Crystal; Symmetry; System; Method; Remark; Result
Ni₄Sc₅Mg; P4/mmm; (110) facet, slab thickness = 8.9 Å; DFT-LDA; doubtful: it includes the strain energy of another functional's geometry; surface energy per unit area 1.43 J m⁻²
Ti₄C₂O; C2/m; (001) facet, slab thickness = 4.6 Å; HSE06 hybrid DFT; -; vacuum work function 4.72 eV
In₃AsS₃; Cm; (010) facet, slab thickness = 8.1 Å; HSE03; doubtful: it includes the strain energy of another functional's geometry; surface energy per unit area 0.35 J m⁻²
Al₂Ga₃BAs₆; P1; Pb_Al center (site 1 of 2), site fraction 1/4; r2SCAN meta-GGA; -; "cell parameter a 3.956 Å; cell parameter along the b axis 6.860 Å; lattice parameter c 10.47 Å; avg. dopant–NN distance (4 neighbors) 2.708 Å; ΔV/V (per-atom volumes) 3.618 %"
In₃Ni₂; P3̄m1; Sb_Ni center, site fraction 1/12; r2SCAN meta-GGA; -; density of electronic states g(E) within roughly 0.4 eV on either side of the Fermi level 0.283 states/eV per atom
CsKNaP; P-3m1; -; PET-OMat-S (machine-learned potential); doubtful: it relaxed to a cell whose proportions differ from the given one's by over 8%; B0 7 GPa
ReNa₂I₆; P3̄1m; -; rVV10; not the ground state; calculated E_gap 0.56 eV
AlZnAsS; R3m; (112̄0) facet, slab thickness = 5.9 Å; HISS; -; electron affinity (EA) 4.15 eV
SnPt₃SeS₇; Cm; neutral Fᵢ center, 24-site supercell; HSE06+D3(BJ); -; "calculated max. energy gap near EF 0.992 eV; calculated electronic gap between occupied and empty levels 0.000 eV"
ZnNiRuSc; F4̄3m; -; r2SCAN meta-GGA; -; mean atomic volume 14.1 Å3/atom
CuRh₂Zr; P4/mmm; Zn_Cu center, site fraction 1/8; r2SCAN+D3(BJ); -; ΔE_sub -0.92 eV
Hf3VC4; Pm-3m; Zr substituting for Hf, 1 in 12; DFT (PBEsol); -; ΔE_sub 0.22 eV